Relaxed structures from a DFT study of Y on Al's site next to interstitial O in Al2O3 (R-3c)

They can include metastable forms and reference structures, such as a clean host or a free molecule. Learned potentials proposed many of the starting structures, and made any amorphous part.

A periodic cell (Al75O115Y), relaxed in r2SCAN:
191
Lattice="4.7594 10.9914 -4.332 7.1392 -9.6175 -4.332 -11.8986 -1.3739 -4.332" pbc="T T T"
O -0.747 -1.491 -11.903
O 1.655 0.105 -11.905
O -0.913 1.363 -11.9
Al 0.011 -0.009 -11.069
Al -0.007 -2.75 -10.593
Al -2.331 1.416 -10.574
Al 2.385 1.375 -10.587
O -1.633 -5.399 -9.759
O -3.814 -4.289 -9.811
O 0.725 -1.267 -9.757
O 5.478 -1.268 -9.755
O -1.639 5.404 -9.753
O 0.91 -4.118 -9.749
O -1.67 -2.862 -9.746
O 3.106 -2.858 -9.746
O -3.799 -0.919 -9.727
O -1.421 0.021 -9.729
O 3.304 0 -9.738
O 0.743 1.275 -9.745
O 5.488 1.256 -9.737
O -3.917 1.414 -9.712
O -1.617 2.894 -9.746
O 3.118 2.853 -9.732
O 0.935 4.131 -9.746
O -3.82 4.163 -9.742
Al 7.127 -1.393 -8.967
Al -4.777 -5.566 -8.909
Al -0.008 -5.498 -8.905
Al 2.369 -1.373 -8.916
Al -4.742 2.823 -8.905
Al 0.018 2.766 -8.905
Al 4.774 2.754 -8.919
Al -2.375 6.887 -8.919
Al -2.249 -1.366 -8.827
Al -4.752 -8.271 -8.418
Al -2.401 -4.138 -8.434
Al 2.347 -4.135 -8.444
Al 0.019 0.036 -8.427
Al 4.754 -0.008 -8.43
Al 9.505 -0.018 -8.414
Al -2.364 4.142 -8.419
Al 2.388 4.127 -8.426
Al -4.759 8.243 -8.424
Al -4.666 0.169 -8.335
O 6.35 -2.74 -7.702
O -0.925 -9.618 -7.567
O -3.107 -8.363 -7.57
O -5.473 -6.779 -7.567
O -0.738 -6.76 -7.573
O -3.299 -5.507 -7.581
O 1.441 -5.497 -7.587
O 3.99 -4.296 -7.613
O -5.474 -4.237 -7.598
O -0.747 -4.236 -7.589
O -3.076 -2.615 -7.577
O 1.626 -2.646 -7.592
O -0.886 -1.357 -7.565
O 3.824 -1.387 -7.566
O 8.561 -1.418 -7.573
O 1.639 -0.112 -7.615
O -0.719 1.508 -7.578
O 8.799 1.496 -7.594
O -3.286 2.79 -7.551
O 1.47 2.756 -7.581
O 6.227 2.791 -7.639
O -5.488 4.047 -7.589
O -0.714 4.022 -7.588
O 4.037 4.025 -7.581
O 8.81 4.021 -7.596
O -7.87 5.609 -7.583
O -3.106 5.62 -7.582
O 1.656 5.609 -7.591
O -5.69 6.878 -7.576
O -0.919 6.877 -7.586
O -3.11 8.135 -7.579
O -3.05 -0.072 -7.514
O 6.383 -0.128 -7.539
O 4.057 1.466 -7.526
O -5.483 1.563 -7.546
O -5.602 -1.211 -7.394
Al 4.666 -2.873 -6.789
Al 7.158 1.463 -6.801
Al 0.004 5.506 -6.764
Al -7.13 -6.869 -6.734
Al -2.385 -6.873 -6.738
Al 2.358 -6.874 -6.746
Al -0.023 -2.767 -6.732
Al 9.539 -2.793 -6.746
Al -4.748 -2.714 -6.747
Al -7.151 1.39 -6.712
Al -2.356 1.416 -6.709
Al 2.348 1.372 -6.735
Al -4.759 5.51 -6.749
Al 4.763 5.529 -6.741
Al -2.383 9.616 -6.745
Al 7.074 -1.714 -6.419
Al 2.378 -9.616 -6.256
Al 4.749 -5.591 -6.256
Al -4.75 -5.482 -6.262
Al -0.014 -5.502 -6.263
Al 2.308 -1.408 -6.277
Al -7.131 -1.348 -6.26
Al -9.526 2.735 -6.254
Al -0.006 2.764 -6.257
Al 4.774 2.839 -6.278
Al -2.383 6.858 -6.27
Al 2.38 6.867 -6.264
Al 7.14 6.884 -6.256
Al -2.376 -1.351 -6.206
Al -4.762 2.764 -6.244
O 5.48 -1.911 -5.533
O 2.873 0.107 -5.453
O 5.902 1.675 -5.452
O 3.111 -8.138 -5.416
O 0.912 -6.867 -5.433
O 5.69 -6.929 -5.419
O 7.869 -5.655 -5.413
O -1.651 -5.607 -5.413
O 3.085 -5.626 -5.427
O 5.456 -4.199 -5.387
O -8.799 -4.015 -5.396
O -4.023 -4 -5.424
O 0.703 -4.02 -5.418
O 3.236 -2.797 -5.438
O -6.205 -2.734 -5.406
O -1.468 -2.749 -5.411
O -8.785 -1.491 -5.407
O -4.001 -1.48 -5.365
O 0.689 -1.5 -5.414
O -6.429 0.142 -5.37
O -1.64 0.123 -5.384
O -8.607 1.391 -5.388
O -3.84 1.384 -5.398
O 0.874 1.419 -5.399
O -1.654 2.641 -5.412
O 3.137 2.625 -5.407
O -6.413 2.651 -5.404
O -4.045 4.24 -5.418
O 0.746 4.23 -5.43
O 5.501 4.298 -5.422
O -1.464 5.465 -5.449
O 3.302 5.498 -5.421
O 0.729 6.747 -5.441
O 5.484 6.783 -5.422
O 3.095 8.346 -5.401
O 0.91 9.612 -5.4
O 7.181 -0.591 -5.114
Y 4.894 -0.034 -4.841
Al 4.76 -8.264 -4.571
Al -2.385 -4.121 -4.577
Al 2.344 -4.139 -4.578
Al -9.512 -0.006 -4.573
Al -4.768 0.008 -4.567
Al 0.006 0.009 -4.564
Al -2.395 4.11 -4.585
Al 2.398 4.113 -4.573
Al 4.757 8.252 -4.574
Al 2.399 -6.848 -4.113
Al 4.749 -2.855 -4.091
Al -4.756 -2.738 -4.094
Al -0.008 -2.741 -4.086
Al -7.146 1.376 -4.078
Al -2.379 1.358 -4.074
Al 2.359 1.372 -4.066
Al 0.005 5.425 -4.14
Al 4.761 5.507 -4.095
O 1.645 -5.38 -3.258
O -0.929 4.082 -3.268
O 3.843 4.129 -3.251
O 1.654 5.361 -3.276
O 3.818 -4.156 -3.244
O -0.927 -4.114 -3.249
O -3.11 -2.861 -3.238
O 1.643 -2.861 -3.248
O 4.053 -1.358 -3.195
O -5.49 -1.261 -3.236
O -0.735 -1.27 -3.237
O -3.305 -0.003 -3.23
O 1.449 -0.012 -3.238
O -0.731 1.249 -3.233
O -5.496 1.261 -3.236
O 3.977 1.305 -3.179
O -3.121 2.834 -3.246
O 1.646 2.858 -3.246
Al -2.38 -1.377 -2.402
Al 2.398 -1.383 -2.405
Al 0.003 2.727 -2.404
Al 0 -0.014 -1.916
O 0.92 -1.376 -1.075
O -1.654 -0.133 -1.074
O 0.738 1.461 -1.074
